Computed values

* one manganese atom on an unsupported, defect-free monolayer of GaSe, adsorption geometry, 64-atom sheet under periodic boundary conditions: r2SCAN+rVV10 absolute HOMO level on the vacuum scale, atom side -4.96 eV, E_LUMO − E_vac (atom side) -4.19 eV
* Pb (single atom) / free-standing pristine 1L 1T-SnS2, adsorption geometry, 48-atom sheet under periodic boundary conditions: r2SCAN+rVV10 (remark: the spin state depends on the k-mesh) absolute HOMO level on the vacuum scale, atom side -4.94 eV, E_LUMO − E_vac (atom side) -4.45 eV
* one Ti atom on free-standing monolayer 1H-MoS2 with a vacancy of one Mo and three of its S neighbours (cut from the upper face), where it lands from above, in a periodic sheet of 77 atoms: HSE06+rVV10 on r2SCAN+rVV10 geometries absolute HOMO level on the vacuum scale, atom side -6.26 eV, E_LUMO − E_vac (atom side) -5.31 eV
* one Sb atom on a perfect, vacancy-free 1H-MoTe2 ML sheet (freestanding), adsorption geometry, 63-atom sheet under periodic boundary conditions: HSE06+rVV10 on r2SCAN+rVV10 geometries absolute HOMO level on the vacuum scale, atom side -4.78 eV, E_LUMO − E_vac (atom side) -3.99 eV
* Ir (single atom) / free-standing pristine 1L 1T-PtS2, adsorption geometry, 48-atom sheet under periodic boundary conditions: r2SCAN+rVV10 absolute HOMO level on the vacuum scale, atom side -5.60 eV, E_LUMO − E_vac (atom side) -5.14 eV
* single Y atom on freestanding 1H-phase MoS2 monolayer with both S atoms removed from each of two neighbouring columns, adsorption geometry, 77-atom sheet under periodic boundary conditions: HSE06+rVV10 on r2SCAN+rVV10 geometries absolute HOMO level on the vacuum scale, atom side -5.26 eV, E_LUMO − E_vac (atom side) -4.52 eV
* free-standing monolayer GaS with one S vacancy in the upper face, sheet supercell, N_atoms = 63: r2SCAN+rVV10 highest filled level relative to the vacuum (upper face) -6.12 eV, lowest empty level relative to the vacuum (upper face) -4.05 eV
* Hf single atom on free-standing 1L h-BN with a four-atom vacancy cluster (one N plus three neighbours) terminated by 6 H, one per rim atom, adsorption geometry, 74-atom sheet under periodic boundary conditions: HSE06+rVV10 on r2SCAN+rVV10 geometries absolute HOMO level on the vacuum scale, atom side -4.04 eV, E_LUMO − E_vac (atom side) -2.13 eV